Simulation summary

When the (0 0 1) surface plane of Ga2Ge4Ir4Sr (No. 121) (13.4 Å thin film) is calculated with HISS, the density of states within about 0.2 eV of the Fermi level is 0.266 states/eV per atom.
We ran r2SCAN+rVV10 on the (1 1 0) surface plane of AuTa3 (No. 123) (4.8 Å thin film) and found that its density of states within about 0.2 eV of the Fermi level is 0.960 states/eV per atom.
When the (10-11) surface of Sr6Pt2Pd (P-31m) (14.1 Å film) is calculated with DFT-r2SCAN, the density of states within about 0.2 eV of the Fermi level is 0.528 states/eV per atom.
When the (100) surface of VPd5 (Cmmm) (3.8 Å film) is calculated with DFT (LDA), the density of states within about 0.2 eV of the Fermi level is 1.085 states/eV per atom, the spin polarisation near the Fermi level is 50.25 % and the largest spin moment on one atom is 0.983 μB.
When the (11-20) surface of Ni2In3 (P-3m1) (4.4 Å film) is calculated with HISS (remark: doubtful), the density of states within about 0.2 eV of the Fermi level is 0.351 states/eV per atom.
When the (100) surface of FePt4Ni3 (I4/mmm) (3.8 Å film) is calculated with DFT-r2SCAN, the density of states within about 0.2 eV of the Fermi level is 0.898 states/eV per atom and the largest spin moment on one atom is 3.517 μB.
When the (11-20) surface of Nb3VGa2C2 (P3m1) (6.1 Å film) is calculated with r2SCAN+D3(BJ), the density of states within about 0.2 eV of the Fermi level is 0.645 states/eV per atom.
We ran r2SCAN+D3(BJ) on the (1 1 1) surface plane of In2OSc6 (No. 225) (15.4 Å thin film) and found that its density of states within about 0.2 eV of the Fermi level is 1.200 states/eV per atom.
We ran DFT-r2SCAN on the (1 1 0) surface plane of AlGa4Ni5 (No. 123) (6.1 Å thin film) and found that its density of states within about 0.2 eV of the Fermi level is 0.577 states/eV per atom.
We ran DFT-PBEsol on Ce2Ni2Sn (No. 71) and found that its density of states within about 0.2 eV of the Fermi level is 2.145 states/eV per atom, its spin polarisation near the Fermi level is 26.95 % and its largest spin moment on one atom is 0.246 μB.
When rock-salt AgF (Fm-3m) is calculated with rev-vdW-DF2, the density of states within about 0.2 eV of the Fermi level is 0.627 states/eV per atom and the mean Fermi velocity is 1.791 10⁵ m/s.
When the (1 1 0) surface plane of Mn2SiTa (No. 225) (8.2 Å thin film) is calculated with DFT-r2SCAN, the density of states within about 0.2 eV of the Fermi level is 0.556 states/eV per atom, the spin polarisation near the Fermi level is -19.62 % and the largest spin moment on one atom is 2.685 μB.
We ran DFT-HSE06 on the (100) surface of Hf2NiZnN (P4/nmm) (11.9 Å film) and found that its density of states within about 0.2 eV of the Fermi level is 0.357 states/eV per atom.
We ran SG4 on Ag2Au2BiSn (No. 107) and found that its density of states within about 0.2 eV of the Fermi level is 0.336 states/eV per atom.
We ran BLYP on a (110) thin film of Al2NbRh (thickness ≈ 8 Å, indices referred to the ordered cell) and found that its density of states within about 0.2 eV of the Fermi level is 0.629 states/eV per atom.
When the (1 1 0) surface plane of Ga2LaY (No. 123) (5.1 Å thin film) is calculated with optPBE-vdW, the density of states within about 0.2 eV of the Fermi level is 0.917 states/eV per atom.
We ran r2SCAN+rVV10 on the (1 1 0) surface plane of MoNTi (No. 109) (4.4 Å thin film) and found that its density of states within about 0.2 eV of the Fermi level is 0.888 states/eV per atom.
When the (100) surface of Mn3Ga2Al (Cmmm) (5.7 Å film) is calculated with DFT-HSE06, the density of states within about 0.2 eV of the Fermi level is 0.288 states/eV per atom, the spin polarisation near the Fermi level is -4.15 % and the largest spin moment on one atom is 4.181 μB.
We ran DFT-r2SCAN on half-Heusler AuErSn and found that its density of states within about 0.2 eV of the Fermi level is 2.490 states/eV per atom, its mean Fermi velocity is 0.376 10⁵ m/s, its spin polarisation near the Fermi level is -95.83 % and its largest spin moment on one atom is 2.888 μB.
When the (10-11) surface plane of Hf6Zn7 (No. 166) (8.8 Å thin film) is calculated with DFT-PBEsol, the density of states within about 0.2 eV of the Fermi level is 0.988 states/eV per atom.
We ran r2SCAN+rVV10 on C4NiSc3 (No. 71) and found that its density of states within about 0.2 eV of the Fermi level is 0.228 states/eV per atom.
We ran vdW-DF-C09 on the (0 0 1) surface plane of Co2Ni8Pt (No. 12) (10.7 Å thin film) and found that its density of states within about 0.2 eV of the Fermi level is 1.337 states/eV per atom, its spin polarisation near the Fermi level is -74.49 % and its largest spin moment on one atom is 1.960 μB.
When a (100) film of RhPd4Ni4 (about 8 Å thick (on the ordered crystal's own axes), with Co for the outermost Ni) is calculated with DFT-HSE06, the density of states within about 0.2 eV of the Fermi level is 0.252 states/eV per atom, the spin polarisation near the Fermi level is -8.17 % and the largest spin moment on one atom is 2.432 μB.
When the (0 1 0) surface plane of S2Sc6SeTe3 (No. 12) (11.6 Å thin film) is calculated with DFT-HSE06, the density of states within about 0.2 eV of the Fermi level is 0.354 states/eV per atom.